When Zr3O (R-3c) (+0.75% uniaxial strain along [11-20]) is calculated with LDA, the density of states within about 0.2 eV of the Fermi level is 0.444 states/eV per atom, the energy relative to the unstrained cell is 0.431 meV/atom and the uniaxial stress, positive in tension is 1.026 GPa.
We ran HSE12 on Co2Sn3Pb (Fmm2) (on the lattice of Rh2Sn3Pb) and found that its density of states within about 0.2 eV of the Fermi level is 0.365 states/eV per atom.
When Co₆SiGe₃ (Cm) (-3.6% axial strain along [001] at fixed cross-section) is calculated with r2SCAN (remark: doubtful: the average over energy may be far from the value at the Fermi level itself, and can even change the other way), the density of states within about 0.2 eV of the Fermi level is 0.370 states/eV per atom.
We ran LDA on CoGaGe (P4/nmm) (-2.4% (001) biaxial strain) and found that its density of states within about 0.2 eV of the Fermi level is 0.555 states/eV per atom.
We ran r2SCAN on Pt₈CuAg (P4/m) and found that its density of states within about 0.2 eV of the Fermi level is 1.143 states/eV per atom.
When TlSiTe₃ (C2/m) is calculated with r2SCAN+D3(BJ), the density of states within about 0.2 eV of the Fermi level is 0.290 states/eV per atom.
When MnFeGe (Pmmn) (at 2 GPa) is calculated with r2SCAN, the density of states within about 0.2 eV of the Fermi level is 0.417 states/eV per atom, the spin polarisation near the Fermi level is -37.84 % and the largest spin moment on one atom is 3.297 μB.
We ran PBEsol on Ba₂CaMgCd₂N₂As₂ (Cm) and found that its density of states within about 0.2 eV of the Fermi level is 0.037 states/eV per atom.
We ran PBEsol on Rh₂CoNiAl₄ (R3̄m) (at the lattice parameters of Rh₂CoPtAl₄) and found that its density of states within about 0.2 eV of the Fermi level is 0.672 states/eV per atom, its spin polarisation near the Fermi level is 1.59 % and its largest spin moment on one atom is 0.218 μB.
We ran SOGGA on Nb4InAlC2 (P-6m2) (on the lattice of V4InAlC2) and found that its density of states within about 0.2 eV of the Fermi level is 0.348 states/eV per atom.
When Ni₂AuCuSn₄ (P3̄m1) is calculated with LDA, the density of states within about 0.2 eV of the Fermi level is 0.422 states/eV per atom.
When trinickel carbide (P6₃22) is calculated with r2SCAN, the density of states within about 0.2 eV of the Fermi level is 0.616 states/eV per atom, the shear modulus (Hill average) is 81.23 GPa, the Young's modulus (Hill average) is 218.3 GPa, the elastic constant C11 is 328.2 GPa, the elastic constant C12 is 189.0 GPa and the elastic constant C13 is 184.6 GPa.
When Ni₃Cu₂Ga (Cmmm) is calculated with HLE17, the density of states within about 0.2 eV of the Fermi level is 0.411 states/eV per atom.
We ran r2SCAN on FeCoPt (P6₃/mmc) (3 GPa) and found that its density of states within about 0.2 eV of the Fermi level is 0.288 states/eV per atom, its spin polarisation near the Fermi level is -9.08 % and its largest spin moment on one atom is 3.075 μB.
When YZn₂O₆ (P3̄1m) (at the lattice parameters of YMn₂O₆) is calculated with PBEsol (remark: doubtful: the cells may be in different spin or electronic states, so their differences needn't come from the stated change), the density of states within about 0.2 eV of the Fermi level is 1.283 states/eV per atom.
We ran TM on Ti₂PtAl₃ (Cmmm) and found that its density of states within about 0.2 eV of the Fermi level is 0.672 states/eV per atom.
When simple cubic elemental phosphorus (5 GPa) is calculated with LDA, the density of states within about 0.2 eV of the Fermi level is 0.296 states/eV per atom and the mean Fermi velocity is 16.09 10⁵ m/s.
When BaCaTaNbO₆ (F4̄3m) (uniaxially strained by +1% along [001]) is calculated with SOGGA, the density of states within about 0.2 eV of the Fermi level is 0.250 states/eV per atom, the energy relative to the unstrained cell is 1.275 meV/atom and the uniaxial stress, positive in tension is 3.309 GPa.
We ran r2SCAN on Re3Si (Pm-3n) and found that its density of states within about 0.2 eV of the Fermi level is 0.877 states/eV per atom.
We ran LDA on NiCuPTe₂ (Cmc2₁) and found that its density of states within about 0.2 eV of the Fermi level is 0.482 states/eV per atom.
When Cu₃Se₂ (R32) is calculated with r2SCAN+SOC, the density of states within about 0.2 eV of the Fermi level is 0.853 states/eV per atom.
When CuIn₃Bi₃ (Fmm2) is calculated with PBEsol, the density of states within about 0.2 eV of the Fermi level is 0.443 states/eV per atom.
When Lu₂TeS (R3̄m) is calculated with PBEsol, the density of states within about 0.2 eV of the Fermi level is 0.349 states/eV per atom, the mean Fermi velocity is 3.954 10⁵ m/s, the shear modulus (Hill average) is 38.07 GPa, the Young's modulus (Hill average) is 99.69 GPa, the elastic constant C11 is 133.3 GPa and the elastic constant C12 is 59.40 GPa.
When Ba2CdPb7 (P-4m2) is calculated with rSCAN, the density of states within about 0.2 eV of the Fermi level is 0.466 states/eV per atom.